[r²SCAN+D3] hexagonal K2ReH9 (potassium enneahydridorhenate) (P-62m): lattice constant a = 9.419 Å, lattice constant c = 5.439 Å; vs experiment: a = 9.607, c = 5.508 Å (hexagonal)